First-principles data

## Tm3Ni7B2 in P63/mmc
DFT-r2SCAN results
average QTAIM atomic volume of Tm: 14.2 Å³
average QTAIM atomic volume of Ni: 13.3 Å³
average QTAIM atomic volume of B: 8.0 Å³